Zr2NbAg (P4/mmm, tetragonal); r2SCAN; elastic constant (C11) 146 GPa; elastic constant (C12) 121 GPa; elastic constant (C13) 93.5 GPa; elastic constant (C33) 123 GPa; elastic constant (C44) 57.1 GPa; elastic constant (C66) 37.8 GPa
LaAg3Ga (Cm, monoclinic); r2SCAN; resistivity times mean free path along worst axis 25.3 ×10⁻¹⁶ Ω m²
PaUTi2O8 (P1); r2SCAN+U; volume 12.1 Å³/atom
BaZr2N3 (Immm, orthorhombic); r2SCAN; absorption of a small sphere in water (400 to 700 nm) 10 μm²/μm³; absorption of a small sphere in water (700 to 1350 nm) 12 μm²/μm³
Sc3HfPt4 (Pmmm, orthorhombic); r2SCAN; electrons per atom (filled shells, Sc 3d) 1.8; band centre from the Fermi level (filled shells, Sc 3d) -3.04 eV; electrons per atom (filled shells, Hf 5d) 2.9; band centre from the Fermi level (filled shells, Hf 5d) -3.64 eV; electrons per atom (filled shells, Pt 5d) 9.0; band centre from the Fermi level (filled shells, Pt 5d) -3.93 eV
TiZnBi (I4/mmm); r2SCAN; bulk modulus 71 GPa
CoGaRhO4 (P4122, tetragonal); r2SCAN+U; electrons per atom (filled shells, Rh 4d) 7.3; band centre from the valence band top (filled shells, Rh 4d) -2.05 eV; electrons per atom (filled shells, O 2p) 5.0; band centre from the valence band top (filled shells, O 2p) -4.38 eV
Ni8Bi8SI (P4, tetragonal); r2SCAN; formation energy -0.13 eV/atom
Ba2Ni(BO3)2 (C2/m, monoclinic); r2SCAN+U; elastic constant (C44) 8.3 GPa; elastic constant (C55) 21.8 GPa; elastic constant (C66) 68.2 GPa; elastic constant (C15) -6.5 GPa; elastic constant (C25) 12.4 GPa; elastic constant (C35) -4.6 GPa
KSrFeBr5 (C2/c, monoclinic); r2SCAN+U+rVV10 shifted to the HSE06 gap; refractive index at 589 nm (nearly perpendicular to the bc plane) 1.73; refractive index at 589 nm (at 5° from c) 1.74; refractive index at 589 nm (along b) 1.75
Tl2AgPaS4 (P2/m, monoclinic); r2SCAN; r2SCAN gap without the coupling 0.69 eV
La2Pd2SnP (P-6m2, hexagonal); r2SCAN; reflectance (450 nm) 39 %; reflectance (550 nm) 42 %; reflectance (633 nm) 42 %; reflectance (650 nm) 42 %